Within optB88-vdW//rev-vdW-DF2, the reaction CHCC* → CH* + C2* on Ru(10-15) (remark: the same calculation in rev-vdW-DF2 missed its lab check) is found to have an activation barrier from the adsorbed reactant of 1.13 eV.